With RPBE-D3//r2SCAN+rVV10, we obtain for HfCl4 adsorbed on Ge(110), with one H on each top Ge atom (coverage 0.74 per nm², intact) (remark: not checked against measurements) an E<sub>ad</sub> (negative values indicate attraction to the surface) of -0.42 eV. Calculations on a surface O atom (bonded to H and Al, and to Si of the adsorbate; donating an H bond to Cl; 0.4 Å below the adsorbate-free surface's top heavy atom) beside reacted Si(nPr)Cl3 (split into C3H7Cl2Si (on O) and Cl (with no bond to the surface)) on amorphous Al2O3 with 7.2 OH per nm² (coverage 0.90 per nm²) with r2SCAN on r2SCAN+rVV10 geometries (remark: one small patch, and a learned potential made the glass; the surface is metastable, as it has a lower form; other products may be lower) yield a ground-state partial charge on O from Bader analysis of -1.55 e and a Bader charge of O with the core hole (hole charge included) of -0.92 e. With r²SCAN, we obtain for a Zn atom (with a share of the trapped electrons; neighbours O at 1.95, 1.97 and 1.99 Å; nearest metal Zn at 2.63 Å; 2.49 Å from the defect) at interstitial H (charge -1; as a hydroxyl; nearest metals Zn at 2.4 Å, Zn at 2.5 Å, Zn at 2.5 Å, Zn at 2.6 Å and Zn at 2.7 Å) in indium zinc oxide (amorphous, 1 In per 5 Zn) (remark: such values missed their lab check; a learned potential made the glass; metals trap two of the electrons, and in HSE06 such forms are almost never as stable as charge +1; includes a lasting rearrangement of the glass; the sign means little, as η is near 1) a ⁶⁷Zn quadrupole coupling constant (C_Q) of 7.7 MHz and an asymmetry parameter of the nuclear quadrupole interaction of 0.98. Calculations on a Zn atom (bonded to 4 O; to 3 O without the defect; 2.27 Å from the defect) at interstitial H (charge -1; as a hydroxyl; nearest metals Zn at 2.3 Å, Zn at 2.4 Å, Ga at 3.0 Å, In at 3.0 Å and Zn at 3.0 Å) in low-density a-InGaZnO<sub>4</sub> (ρ = 5.53 g/cm³) with r²SCAN (remark: such values missed their lab check; a learned potential made the glass; metals trap two of the electrons, and in HSE06 such forms are almost never as stable as charge +1; includes a lasting rearrangement of the glass) yield a ⁶⁷Zn quadrupole coupling constant (C_Q) of -13.0 MHz and an asymmetry parameter of the nuclear quadrupole interaction of 0.64. With ωB97X-D3(BJ), we obtain for gaseous NH2Cl⁺ (doublet, cation of: chloroamine) a r(N-H) (center to ligand) of 1.022 angstrom, an internuclear separation R(N–Cl) of 1.585 angstrom, a θ(Cl–N–H) of 119 ° and an angle H-N-H of 121 °. Calculations on CH<sub>3</sub>C(CH<sub>2</sub>)(CH<sub>3</sub>)N/ε-TaN(10-11) (N-terminated surface) with rev-vdW-DF2 (remark: this method missed its lab check) yield an energy of formation from CH<sub>4</sub>(g), NH<sub>3</sub>(g) and H<sub>2</sub>(g) of 1.05 eV. Calculations on a free-standing (001) film of 2 cation layers cut from non-polar orthorhombic (Pbcn) Hf0.5Zr0.5O2 (indexed on a 5.0 × 5.7 × 5.2 Å cell, Hf and Zr in alternate planes, bare) with r2SCAN+rVV10 (remark: not checked against measurements; the film left that phase as it relaxed, and what it became depends on the search; rough) yield a singlet-to-triplet excitation energy of 4.9 eV. Calculations on an O atom (bonded to 1 Ga and 2 Zn; to 1 In, 1 Ga and 2 Zn without the defect; 2.83 Å from the defect) at an O vacancy holding one H (charge -1; as H on metal; the missing O was bonded to 1 In and 2 Zn; nearest metals Zn at 1.9 Å, Zn at 1.9 Å, In at 2.5 Å, Zn at 3.0 Å and Ga at 3.1 Å) in a-In–Ga–Zn–O with cation ratio In:Ga:Zn = 1:1:4 with r²SCAN (remark: not checked against measurements; a learned potential made the glass; metals trap two of the electrons, and in HSE06 such forms are almost never as stable as charge +1; includes a lasting rearrangement of the glass; without the cell's charged background, about 0.2 eV higher per unit of positive charge; with the core hole its sign may differ) yield an O 1s XPS binding energy shift (initial-state approximation) referenced to the mean of all O sites in the defect-free film of -0.03 eV and an O 1s BE shift (initial state only, same atom, defective minus pristine) of -0.18 eV. Calculations on atomic Cl on the mixed Co/Si-terminated CoSi(100) surface with r2SCAN+rVV10//rev-vdW-DF2 (remark: the same calculation in rev-vdW-DF2 missed its lab check on binding energies; the slab's lower magnetic state isn't used) yield a Gibbs adsorption energy within the harmonic approximation at 200 °C and 10 Pa of -2.55 eV, a Gibbs adsorption energy within the harmonic approximation at 300 °C and 10 Pa of -2.35 eV and a Gibbs adsorption energy within the harmonic approximation at 400 °C and 10 Pa of -2.15 eV. With ωB97M-V//ωB97X-D3(BJ), we obtain for the gas-phase dissociation LaCl3(NCMe) → LaCl2(NCMe) + Cl (NCMe: acetonitrile) (remark: not checked against measurements) a D_0 of 5.13 eV. Calculations on the gas-phase dissociation Te(SiMe3)Cl → Te(SiMe3) + Cl with ωB97M-V//ωB97X-D3(BJ) (remark: not checked against measurements) yield a D_0 of 2.59 eV. With r2SCAN + a Boltzmann size-effect model, we obtain for V<sub>3</sub>B<sub>2</sub> (space group P4/mbm) ((110) top surface, current along [001], single crystal with fully diffuse surfaces) (remark: not checked against measurements; its bulk resistivity comes from a calculation that missed its lab check) a resistivity of a 5 nm wide square wire at 295 K of 27.0 micro-ohm cm, a resistivity of a 10 nm wide square wire at 295 K of 17.1 micro-ohm cm and a resistivity of a 20 nm wide square wire at 295 K of 11.9 micro-ohm cm.